DFT-PBEsol predicts that Co substituting for Ni in BaNiO₃ (No. 186) (1 of 6 replaced) has a total spin moment per cell of 1 Bohr magnetons and a maximum spin magnetic moment on a single atom of 0.604 Bohr magnetons.
DFT-PBEsol predicts that ZrNi₆Si₄ (No. 187) has a N(E) within ~0.4 eV of E_F of 0.500 states/eV per atom.
DFT-PBEsol gives FrCdI₃ (No. 12) a heat of formation of -1.13 eV atom⁻¹.
DFT-r2SCAN predicts that Ge substituting for Sc in rock-salt ScS (1 of 16 replaced) has a N(E) within ~0.4 eV of E_F of 0.489 states/eV per atom.
DFT-PBEsol predicts that the (101) surface of Al₈Si (No. 139) (thickness t = 14.4 Å) (remark: doubtful) has a N(E) within ~0.2 eV of E_F of 0.465 states/eV per atom.
DFT-HSE06 gives the (110) surface of Co2GaGe (Fm-3m) (4.0 Å film) (remark: doubtful: the cells may be in different spin or electronic states, so their differences needn't come from the stated change) a net magnetic moment μ of 0.80 Bohr magnetons per atom.
DFT-HSE06 gives Ge substituting for O in cassiterite (SnO₂) (1 of 16 replaced) a unit-cell edge length c of 3.272 Å, a mean dopant-site bond length (CN = 3) of 2.295 Å and a change in average atomic volume of 6.846 %.
DFT-PBEsol predicts that Mg₈Sb₃AsN₂ (No. 38) has a heat of formation of -0.54 eV atom⁻¹.